(101)-oriented alpha-cristobalite SiO2 with 4.9 Q3 Si-OH surface sites per nm², band of the O-H stretch of hydrogen-bonded OH bonded to Ge (mixed with the O-H stretch of hydrogen-bonded OH bonded to Si; the lower in wavenumber of 2 such; one mode per cell) at the reacting site before the step Ge-O-H* + HfCl4 → Ge-O-HfCl3* + HCl (earlier: GeCl4 binds at O-H and loses Cl as HCl, then H2O replaces the grafted group's Cl with OH, releasing HCl (three times)), lateral cell size 1.6 nm² by PBEsol (remark: not checked against measurements) → infrared intensity I⊥ (per cell, field perpendicular to the surface plane) 2.2 km/mol